Computed values

| formula | space group | system | theory | remark | result |
|---|---|---|---|---|---|
| Mn5AsTe4 | R-3m | - | r2SCAN | - | volumetric mass density 6.23 g/cm^3; E_coh 3.29 eV/atom; Fermi-level density of states 0.27 per eV per atom |
| NaCa3TiO5 (sodium calcium titanium oxide) | C2/m | - | r2SCAN | - | maximum on-site magnetic moment 0.66 μB; saturation magnetisation μ_0M_s 0.00 T; energy by which FM order is favored over the best competing order -26.2 meV per magnetic atom |
| LiHCl2 | P-421m | - | optB86b-vdW | - | theoretical monolayer E_g,dir − E_g 0.05 eV; IP of the freestanding monolayer 8.36 eV; vacuum level difference across the freestanding monolayer 0.00 eV; theoretical bandgap difference ΔE_g (isolated layer minus bulk crystal) 0.18 eV; isolated-layer net areal moment density m/A 0 μB per nm² |
| CsCa(OH)3 | P1 | - | r2SCAN+rVV10 | - | E_form -1.82 eV/atom |
| Cr2OCl2 | Fddd | - | HSE06 | - | E_form -1.68 eV/atom |
| Ag2CdSnTe4 | I4/mmm | no spin | r2SCAN+rVV10 | - | E_form -0.18 eV/atom |
| TaReB3 (tantalum rhenium boride) | Cmcm | - | PBE | - | B_0 318 GPa |
| Tl2TiCl5 (thallium titanium chloride) | P4/mmm | - | r2SCAN+U+rVV10 | - | atomic volume 28.9 Å³/atom |
| HgVO3 | Pnma | - | a study of an altermagnet's splitting in HSE06 (with r2SCAN+U's k-mesh correction) | from a coarse k-mesh | HSE06-calculated average altermagnetic (AM) splitting of opposite-spin bands 0.026 eV |
| CsCuHg2S3 (cesium copper mercury sulfide) | P4_2/mmc | - | r2SCAN | - | magnetization M 0.00 μB per atom |
| intermetallic CsHg | P-1 | - | PBE | - | atomic volume 52.7 Å³/atom |
| potassium hexafluorotantalate (KTaF6) | Fm-3m | - | PBE0 | - | atomic volume 24.0 Å³/atom |
| CaRh2P2 (calcium rhodium phosphide) | I4/mmm | - | r2SCAN | - | volumetric mass density 6.57 g/cm^3; formation energy ΔE_cp relative to the most competing phases 32 meV atom⁻¹; E_coh 5.01 eV/atom; Fermi-level density of states 0.631 per eV per atom |
| intermetallic YMn2Co3 | P6/mmm | - | r2SCAN | - | magnetization M 1.84 μB per atom |
| Rb2LaBr5 (rubidium lanthanum bromide) | Pnma | - | HSEsol | - | atomic volume 34.4 Å³/atom |
| Co2O(PO4) | I41/amd | - | r2SCAN | - | atomic volume 10.7 Å³/atom |